Simulation summary

adsorbate-free W(110) against non-crystalline Si₃N₄ with 4.3 NH₂ and 4.3 NH per square nanometre, initial uptake of bis(cyclopentadienyl)dihydridomolybdenum after the inhibitor (dimethylamino)trimethylsilane (100 Pa; a layer with a one-molecule gap in each cell wherever it stays), precursor pressure of 10 Pa
functional: transition-state theory on r²SCAN+rVV10 (no better than guessing on published processes)
remark: this method missed its lab check on sticking probabilities; first steps on ideal surfaces, not a film's selectivity; one patch of a glass that a learned potential made; the slab has a lower form; this approach missed its lab check on selectivity; uptake on W(110) may be too high
log10 of the W(110)/Si₃N₄ uptake rate ratio at 150 °C: 21.8
log10 of the W(110)/Si₃N₄ uptake rate ratio at 250 °C: 18.7
log10 of the W(110)/Si₃N₄ uptake rate ratio at 350 °C: 16.6